Simulation summary

With HSE06, we obtain for tetragonal AlW₂Nb in #123 (P4/mmm atomic arrangement with 67% mixed pairs) a calculated band gap Eg of 0.00 eV.
With PBEsol, we obtain for tetragonal CuRuW in #107 (biaxially strained by +2% in the (110) plane) a calculated band gap Eg of 0.00 eV.
With PBEsol, we obtain for rhombohedral Sb₂Al₅P₄As₃ in #160 a DOS within ~0.4 eV of EF of 0.322 states/eV per atom.
Calculations on cubic Pt₇Hf in #225 with MVS yield a DOS within ~0.2 eV of EF of 0.895 states/eV per atom.
With PET-OMat-S (machine-learned potential), we obtain for tetragonal Co₇W in #139 (remark: without LO-TO splitting) a highest optical phonon frequency at Γ of 239 cm^-1.
Calculations on C14 Cr₂Ti in #194 (-2.25% biaxial strain in (101̄0), no Poisson relaxation) with LDA yield a calculated band gap Eg of 0.00 eV.
With PET-OMAD-S (machine-learned potential), we obtain for cubic RhCaAs in #198 (at 6 GPa) an average volume per atom of 19.9 Å³/atom.
Calculations on tetragonal Cr₂La₃N₆ in #139 (ferromagnetic (110) sheets with alternating magnetization) with AM05 yield a DOS within ~0.4 eV of EF of 0.631 states/eV per atom and a largest atomic spin magnetic moment of 0.403 μ_B.
Calculations on hexagonal AuK₂ in #191 with HSE06 yield a ΔHf of 0.02 eV/atom.
Calculations on SnSb2Te4 in R-3m (at 3 GPa) with r²SCAN+rVV10 yield a ΔV/V0 of -6.720 %.
Calculations on Hf2InC MAX phase in P63/mmc with SCAN yield a DOS within ~0.2 eV of EF of 0.234 states/eV per atom.
With HSE12s+SOC, we obtain for orthorhombic PtNiPdSi₂ in #26 (biaxially strained by +2.4% in the (100) plane) a DOS within ~0.2 eV of EF of 0.150 states/eV per atom.
With HSE06+BSE, we obtain for MgTe in Fm-3m (+1% uniaxial strain along [001], other dimensions held) a median optical excitation energy of 4.237 eV.
With PBEsol, we obtain for tetragonal Ni₂FeTa in #123 an average volume per atom of 11.9 Å³/atom.
Calculations on Cs2PtF6 in P-3m1 with PET-MAD-S 1.6 (machine-learned potential) yield a ΔHf of -2.42 eV/atom.
Calculations on Au3TeSe3Br in R3m with PBEsol (remark: doubtful: it relaxed to a cell whose proportions differ from the given one's by over 8%) yield a calculated direct gap Eg,dir of 0.483 eV.
With r2SCAN, we obtain for orthorhombic PdLi₂Sr in #63 a B0 of 28 GPa.
With PBEsol, we obtain for Hf4Pt2In5 in P2/m (-0.75% biaxial strain in the (001) plane) an average volume per atom of 20.4 Å³/atom.
Calculations on monoclinic BiSc₃Te₅Se in #11 with PBEsol yield a calculated band gap Eg of 0.46 eV.
With r2SCAN, we obtain for orthorhombic ZnPd₂Ba in #59 a calculated density of 7.350 g/cm^3, an average nearest-neighbor distance of 2.751 Å, an a-axis length of 4.390 Å, a length of lattice vector b of 7.102 Å, a c-axis lattice parameter of 6.023 Å and an average Zn-site bond length (6 nearest neighbors) of 2.599 Å.
Calculations on Au4Ga4Se7Te in P3m1 (on the lattice of In4Ga4Se7Te) with LDA yield a DOS within ~0.4 eV of EF of 0.567 states/eV per atom.
With MVS, we obtain for tetragonal GaAl₄N₄As in #119 (+3% strain along [001], no Poisson relaxation) (remark: doubtful) a reflectance at 589 nm of 5.999 %, a refractive index at 589 nm of 1.617 and an optical constant k at λ = 589 nm of 0.180.
Calculations on ZrTiSe3Te in Cm (-3% biaxial strain in the (100) plane, other dimensions held) with TM yield a calculated band gap Eg of 0.00 eV.
Calculations on tetragonal GaCa₂BaO₄F in #140 with SevenNet-l3i5+D3(BJ) (machine-learned potential) yield a ΔHf of -2.92 eV/atom.